We ran PBE0-D3(BJ) on the gas-phase reaction ScCl3(NMe3) → ScCl3 + NMe3 and found that its Sc-N distance to the leaving ligand in the reactant is 2.241 Å, its total Wiberg-Mayer bond order to the leaving ligand is 0.39, its relaxed force constant of the bond that breaks is 118 N/m, its Bader charge on the leaving ligand in the reactant is 0.11 e and its electronic dissociation energy to unrelaxed fragments is 195 kJ/mol.
We ran HSE06 ΔSCF on r2SCAN geometries on a Zn atom (with a share of the trapped electrons; neighbours O at 2.03, 2.03 and 2.04 Å; nearest metal Ga at 2.40 Å; 2.83 Å from the defect) at interstitial H (charge -1; as a hydroxyl; nearest metals Ga at 2.4 Å, Ga at 2.6 Å, Ga at 2.6 Å, Ga at 2.8 Å and Zn at 2.8 Å) in amorphous ternary oxide containing gallium and zinc in a mole ratio of 5 to 1 (remark: not checked against measurements; a learned potential made the glass; it may ionize in a larger cell; metals trap two of the electrons, and in HSE06 such forms are almost never as stable as charge +1; includes a lasting rearrangement of the glass; without the cell's charged background, about 0.2 eV higher per unit of positive charge) and found that its core-level Zn 2p binding-energy shift (relative to its element's mean in the defect-free film) is -0.38 eV.
When an Ag substitutional on Al in alpha-aluminium oxide (space group R-3c, no. 167) is calculated with DFT-r2SCAN (remark: the spin is unsure), the local moment on the Ag atom (charge 0, in its PAW sphere) is 0.77 μB and the local moment on the Ag atom (charge -1, in its PAW sphere) is 0.48 μB.
When an O atom (bonded to 4 In; 2.89 Å from the defect) at an O vacancy holding one H (charge +1; as H on metal; the missing O was bonded to 1 In and 3 Zn; nearest metals Zn at 1.7 Å, In at 2.2 Å, Zn at 2.4 Å, Zn at 2.5 Å and In at 3.3 Å) in amorphous In-Zn oxide (In:Zn = 1:1) is calculated with DFT-r2SCAN (remark: such values missed their lab check; a learned potential made the glass), the quadrupole coupling C_Q of ¹⁷O is -2.09 MHz and the field-gradient asymmetry η is 0.39.